compound & space group & case & method & result \\
\hline
HfSnSe2Te2 & P-3m1, #164 & -1.2% strain applied along the [0001] axis & r²SCAN+D3(BJ) & average Poisson strain 0.129 % \\
TiRhCuGa & F-43m & - & hybrid DFT (HSE06) & theoretical E_gap 0.00 eV \\
SrCaAuZn & Amm2, #38 & - & DFT-LDA & theoretical E_gap 0.00 eV \\
Cs2SrCdCl6 & Fm-3m, #225 & -1.6% biaxial strain parallel to (110) & mBEEF & theoretical E_gap 5.06 eV \\
Hf4N4SO & Cmmm, #65 & - & DFT (PBEsol) & elastic Debye temperature θD 281.6 K \\
NiAu4Cd & P4/mmm & - & DFT (PBEsol) & ΔEf -0.04 eV atom⁻¹ \\
indium antimonate & C2/m, #12 & - & DFT (r2SCAN) & atomic volume 14.2 Å^3/atom \\
Cu3Sn & I4/mmm, #139 & - & PET-MAD-S 1.6 (machine-learned potential) & lowest q = 0 optical phonon frequency ν_opt (minus sign if imaginary) 99.37 cm^-1 \\
MnPtCu2 & I4/mmm, #139 & - & hybrid DFT (HSE06) & theoretical E_gap 0.00 eV \\
Hf2SiS6 & P-31m & - & r²SCAN+D3(BJ) & κl,avg (300 K) 5.880 W/(m K); lattice thermal conductivity perpendicular to the c axis at 300 K 7.936 W/(m K); directionally averaged lattice thermal conductivity at 300 K without isotope scattering 5.899 W/(m K) \\
Li2Be2PAs & P-6m2, #187 & - & DFT-LDA & me* 0.27 m₀ \\
CsRbGeCl4 & I4mm & -1% uniaxial strain along [110] & TPSSh & atomic volume 33.3 Å^3/atom \\